Calculated properties

According to RPBE ΔSCF on r²SCAN+rVV10 geometries, a surface O atom (bonded to 2 Ru, and to Si of the adsorbate; 0.6 Å above the adsorbate-free surface's top heavy atom) beside reacted SiMeCl3 (split into CH3ClSi (on O and Ru) and 2 × Cl (on Ru)) on O-precovered Ru(0001) (0.25 ML, hcp sites, 2×2) (adsorbate coverage of 0.99 per nm²) (remark: its lab check passed, but had no case like this; other products may be lower) has an O 1s core-level binding energy relative to EF (calibrated against one experimental peak) of 529.96 eV.

According to r²SCAN ΔSCF on r²SCAN+rVV10 geometries, a surface O atom (bonded to Ga and In, and to Sn of the adsorbate; 0.4 Å below the adsorbate-free surface's top heavy atom) beside the adsorbed product of the step O-SnMe(NMe2)2* + H2O → O-SnMe(NMe2)(OH)* + HNMe2 (earlier: SnMe(NMe2)3 binds at O-H and loses NMe2 as HNMe2) on non-crystalline InGaZnO4 carrying 6.9 OH per nm² of surface (adsorbate coverage of 0.86 per nm²) (remark: its lab check passed, but had no case like this; one small patch, and a learned potential made the glass; the surface is metastable, as it has a lower form; the product may have lower forms) has a binding energy Eb of the oxygen 1s level with respect to the vacuum level of the surface without adsorbates (calibrated to one measured line) of 535.05 eV, an EB(O 1s) − EB(substrate O 1s) of 0.50 eV, an O 1s CLS in the initial-state approximation, relative to the substrate peak of 0.24 eV and a core-hole screening contribution to the O 1s BE shift relative to the substrate signal of 0.26 eV.

At the HSE06 ΔSCF on r²SCAN+rVV10 geometries level, a surface O atom (bonded to 3 La, and to Hf of the adsorbate; 0.5 Å above the adsorbate-free surface's top heavy atom) beside intact adsorbed HfCp(NMe2)3 on bare h-La2O3(0001) (adsorbate coverage of 0.83 per nm²) (remark: its lab check passed, but had no case like this; a little less sure, as it converged slowly) shows a binding energy Eb of the oxygen 1s level with respect to the vacuum level of the surface without adsorbates (calibrated to one measured line) of 533.86 eV.

According to HSE06 ΔSCF on r²SCAN+rVV10 geometries, an O atom (bonded to C, and to Hf of the surface) of intact adsorbed Mo(CO)6 on (-111)-oriented monoclinic HfO2 with a hydroxylated surface holding 2.3 terminal OH, 2.3 bridged OH and 2.3 H2O per square nanometre (adsorbate coverage of 0.76 per nm²) (remark: its lab check passed, but had no case like this) has a binding energy Eb of the oxygen 1s level with respect to the vacuum level of the surface without adsorbates (calibrated to one measured line) of 539.29 eV and an EB(O 1s) − EB(substrate O 1s) of 4.57 eV.

According to PBEsol ΔSCF on r²SCAN+rVV10 geometries, a surface O atom (bonded to Al, and to Ti of the adsorbate; 0.1 Å below the adsorbate-free surface's top heavy atom) beside the adsorbed product of the step O-H* + TiCl4 → O-TiCl3* + HCl on amorphous Al2O3 with 7.2 OH per nm² (coverage 0.90 per nm²) (remark: its lab check passed, but had no case like this; one small patch, and a learned potential made the glass; the surface is metastable, as it has a lower form; the product may have lower forms) has a binding energy Eb of the oxygen 1s level with respect to the vacuum level of the surface without adsorbates (calibrated to one measured line) of 536.03 eV and an EB(O 1s) − EB(substrate O 1s) of -0.02 eV.

At the r²SCAN ΔSCF on r²SCAN+rVV10 geometries level, an O atom (in C4H10AlO; bonded to C and Al) of reacted AlMe2(OiPr) (split into C4H10AlClO (with Cl from the slab, with no bond to the surface) and CH3 (on Ge)) on Si0.5Ge0.5(100)-(2×1) with the dangling bond of every dimer atom saturated by one Cl (adsorbate coverage of 0.82 per nm²) (remark: its lab check passed, but had no case like this; one random arrangement of the alloy; other products may be lower) shows a binding energy Eb of the oxygen 1s level with respect to the vacuum level of the surface without adsorbates (calibrated to one measured line) of 536.32 eV.

At the PBEsol ΔSCF on r²SCAN+rVV10 geometries level, an O atom (bonded to C, and to Zr of the surface; O-C 1.17 Å, O-surface Zr 2.43 Å; one of 2 alike) of intact adsorbed W(CO)6 on ZrO2(-111) (monoclinic, clean surface) (adsorbate coverage of 0.75 per nm²) (remark: its lab check passed, but had no case like this) shows a binding energy Eb of the oxygen 1s level with respect to the vacuum level of the surface without adsorbates (calibrated to one measured line) of 537.92 eV and an EB(O 1s) − EB(substrate O 1s) of 2.58 eV.

At the PBEsol ΔSCF on r²SCAN+rVV10 geometries level, an O atom (bonded to H and C) of intact adsorbed HCOOH on clean GaAs(110) surface (adsorbate coverage of 0.74 per nm²) (remark: its lab check passed, but had no case like this; less sure, as electrons probably drifted into a level that the hole pulls down) shows a binding energy Eb of the oxygen 1s level with respect to the vacuum level of the surface without adsorbates (calibrated to one measured line) of 538.99 eV.

According to HSE06 ΔSCF on r²SCAN+rVV10 geometries, an O atom (bonded to C, and to Ge of the surface; accepting an H bond from O) of intact adsorbed hexafluoroacetylacetone (enol) on clean Ge(100)-p(2×2) with buckled dimers (adsorbate coverage of 0.78 per nm²) (remark: its lab check passed, but had no case like this) has a binding energy Eb of the oxygen 1s level with respect to the vacuum level of the surface without adsorbates (calibrated to one measured line) of 536.47 eV.

According to HSE06 ΔSCF on r²SCAN+rVV10 geometries, a surface O atom (bonded to H and 2 Zn; 1.9 Å below the adsorbate-free surface's top heavy atom) beside reacted hexafluoroacetylacetone (enol) (split into C5HF6O2 (on Zn) and H (on O)) on fluorinated wurtzite ZnO(10-10), with 11.9 F per nm² (coverage 0.75 per nm²) (remark: its lab check passed, but had no case like this; the surface is metastable, as it has a lower form; other products may be lower) has a binding energy Eb of the oxygen 1s level with respect to the vacuum level of the surface without adsorbates (calibrated to one measured line) of 538.88 eV and an EB(O 1s) − EB(substrate O 1s) of 1.63 eV.

According to PBEsol ΔSCF on r²SCAN+rVV10 geometries, a surface O atom (bonded to Si, and to Zr of the adsorbate; 0.4 Å below the adsorbate-free surface's top heavy atom) beside the adsorbed product of the step O-Zr(NEtMe)3* + O3 → O-Zr(NEtMe)2(NMeCHMe-OOOH)* (earlier: Zr(NEtMe)4 binds at O-H and loses NEtMe as HNEtMe) on α-cristobalite SiO2(101) with 4.9 single silanols per nm² (coverage 0.61 per nm²) (remark: its lab check passed, but had no case like this; the product may have lower forms) has a binding energy Eb of the oxygen 1s level with respect to the vacuum level of the surface without adsorbates (calibrated to one measured line) of 536.15 eV and an EB(O 1s) − EB(substrate O 1s) of -1.79 eV.

At the PBEsol ΔSCF on r²SCAN+rVV10 geometries level, an O atom (in CO; bonded to C) of reacted W(CO)6 (split into C5O5W (on Pd) and CO (on Pd)) on bare Pd(111) (coverage 0.95 per nm²) (remark: its lab check passed, but had no case like this; other products may be lower) shows an O 1s core-level binding energy relative to EF (calibrated against one experimental peak) of 530.76 eV.

At the HSE06 ΔSCF on r²SCAN+rVV10 geometries level, an O atom (bonded to H and C, and to Ga of the surface) of intact adsorbed MeOH on clean GaN(10-10) surface (adsorbate coverage of 1.01 per nm²) (remark: its lab check passed, but had no case like this; at best metastable, as a reacted form is lower) shows a binding energy Eb of the oxygen 1s level with respect to the vacuum level of the surface without adsorbates (calibrated to one measured line) of 539.48 eV.

At the PBEsol ΔSCF on r²SCAN+rVV10 geometries level, an O atom (in C6H18N3O3Ti; bonded to H and O; donating an H bond to O) of the adsorbed product of the step O-Ti(NMe2)3* + O3 → O-Ti(NMe2)2(NMeCH2-OOOH)* (earlier: Ti(NMe2)4 binds at O-H and loses NMe2 as HNMe2) on hydroxylated anatase TiO2(001) at a terminal OH coverage of 4.7 nm⁻² (adsorbate coverage of 0.78 per nm²) (remark: its lab check passed, but had no case like this; the real surface's full reconstruction is left out; the product may have lower forms; less sure, as electrons probably drifted into a level that the hole pulls down) shows a binding energy Eb of the oxygen 1s level with respect to the vacuum level of the surface without adsorbates (calibrated to one measured line) of 538.95 eV and an EB(O 1s) − EB(substrate O 1s) of 3.27 eV.

At the r²SCAN ΔSCF on r²SCAN+rVV10 geometries level, an O atom (in OH; bonded to H, and to S of the surface; accepting an H bond from S, donating an H bond to S) of reacted atomic O (turned into OH (with H from the slab, on S)) on cubic (zinc-blende) ZnS(110) with a 1:1 H2S:top-layer Zn ratio, one third of the H2S split to SH + H (adsorbate coverage of 0.82 per nm²) (remark: its lab check passed, but had no case like this; the surface is metastable, as it has a lower form; other products may be lower; less sure, as electrons probably drifted into a level that the hole pulls down) shows a binding energy Eb of the oxygen 1s level with respect to the vacuum level of the surface without adsorbates (calibrated to one measured line) of 537.65 eV.

At the r²SCAN ΔSCF on r²SCAN+rVV10 geometries level, an O atom (in C4CoO4; bonded to C; O-C 1.16 Å; one of 6 alike) of reacted Co2(CO)8 (split into 2 × C4CoO4 (on Cu)) on adsorbate-free Cu(111) (adsorbate coverage of 1.14 per nm²) (remark: its lab check passed, but had no case like this; other products may be lower) shows an O 1s core-level binding energy relative to EF (calibrated against one experimental peak) of 531.86 eV.

According to r²SCAN ΔSCF, an O atom (bonded to 3 Hf at 2.04 to 2.28 Å; 3.4 Å from the defect's centre; 5.2 Å into the amorphous HfO2 from the electrode's outer plane) at N on O's site (2.4 Å into the amorphous HfO2 from the electrode's outer plane) in a stack of TiN(001)/a-HfO2/TiN(001) stack (remark: atoms' shifts narrowly missed their lab check; one small model of the interface; the stack has a lower, rebuilt form; includes a wider rearrangement of the stack; the oxide's binding energies are probably too high) has a Fermi-level-referenced O 1s binding energy (calibrated with one measured line) of 531.25 eV.

At the HSE06 ΔSCF on r²SCAN+rVV10 geometries level, an O atom (bonded to H and C) of intact adsorbed HCOOH on clean In0.5Ga0.5As(110) surface (adsorbate coverage of 0.69 per nm²) (remark: its lab check passed, but had no case like this; the alloy is an ordered stand-in; less sure, as electrons probably drifted into a level that the hole pulls down) shows a binding energy Eb of the oxygen 1s level with respect to the vacuum level of the surface without adsorbates (calibrated to one measured line) of 539.02 eV.

At the PBEsol ΔSCF on r²SCAN+rVV10 geometries level, an O atom (bonded to H and P; one of 2 alike) of intact adsorbed BuPO3H2 on adsorbate-free Mo(110) (adsorbate coverage of 0.65 per nm²) (remark: its lab check passed, but had no case like this) shows an O 1s core-level binding energy relative to EF (calibrated against one experimental peak) of 533.18 eV.

According to r²SCAN ΔSCF on r²SCAN+rVV10 geometries, an O atom (bonded to H and Si, and to Ir of the surface) of intact adsorbed SiMe3(OH) on adsorbate-free Ir(111) (adsorbate coverage of 0.98 per nm²) (remark: its lab check passed, but had no case like this) has an O 1s core-level binding energy relative to EF (calibrated against one experimental peak) of 532.17 eV.

At the r²SCAN ΔSCF on r²SCAN+rVV10 geometries level, a surface O atom (bonded to H and Cu, and to Si of the adsorbate; donating an H bond to O; 1.1 Å above the adsorbate-free surface's top heavy atom) beside reacted SiHMe3 (split into C3H9Si (on O) and OH (with O from the slab, with no bond to the surface)) on clean Cu2O(111) surface (adsorbate coverage of 0.81 per nm²) (remark: its lab check passed, but had no case like this; another termination may be more stable; the surface is metastable, as it has a lower form; includes a rearrangement of the slab; other products may be lower) shows a binding energy Eb of the oxygen 1s level with respect to the vacuum level of the surface without adsorbates (calibrated to one measured line) of 537.93 eV, an EB(O 1s) − EB(substrate O 1s) of 2.20 eV, an O 1s CLS in the initial-state approximation, relative to the substrate peak of 0.50 eV and a core-hole screening contribution to the O 1s BE shift relative to the substrate signal of 1.70 eV.

According to LAK ΔSCF on r²SCAN geometries, an O atom (bonded to 3 Hf at 2.07 to 2.13 Å; 2.3 Å from the defect's centre; 3.7 Å into the monoclinic HfO2(010) from the electrode's outer plane) at an O vacancy (1.7 Å into the monoclinic HfO2(010) from the electrode's outer plane) in a stack of monoclinic HfO2(010) between Mo(110) electrodes with 5.6 more O per nm² (remark: atoms' shifts narrowly missed their lab check; one small model of the interface; the oxide's binding energies are probably too high) has a Fermi-level-referenced O 1s binding energy (calibrated with one measured line) of 530.88 eV.

According to PBEsol ΔSCF on r²SCAN+rVV10 geometries, a surface O atom (bonded to H and Sn, and to Zn of the adsorbate; 0.1 Å above the adsorbate-free surface's top heavy atom; one of 2 alike) beside the adsorbed product of the step O-H* + O-ZnEt* → (O)2Zn* + C2H6 (earlier: ZnEt2 binds at O-H and loses Et as C2H6) on hydroxylated rutile SnO2(110), with 4.7 terminal OH and 4.7 bridging OH per nm² (coverage 0.78 per nm²) (remark: its lab check passed, but had no case like this; the product may have lower forms) has a binding energy Eb of the oxygen 1s level with respect to the vacuum level of the surface without adsorbates (calibrated to one measured line) of 537.18 eV and an EB(O 1s) − EB(substrate O 1s) of 1.24 eV.

At the PBEsol ΔSCF on r²SCAN+rVV10 geometries level, an O atom (bonded to Mo, and to C of the surface) of intact adsorbed MoO2Cl2 on symmetrically dimerized bare diamond(100)(2×1) surface (adsorbate coverage of 0.99 per nm²) (remark: its lab check passed, but had no case like this; partly dissociated, with a bond stretched by over 18%) shows a binding energy Eb of the oxygen 1s level with respect to the vacuum level of the surface without adsorbates (calibrated to one measured line) of 537.09 eV.